Computed values

Within HSE06, Al_V in L10 VIr (1 in every 16 substituted) is found to have a mean density of states in a window of roughly ±0.4 eV centred on EF of 0.686 states/eV per atom.
The (100) surface plane of VPd2NiGe2 (vanadium palladium nickel germanide) (#11) (12.4 Å slab) was studied in LDA (remark: doubtful: it includes the strain energy of another functional's geometry), where its surface formation energy equals 1.25 J/m².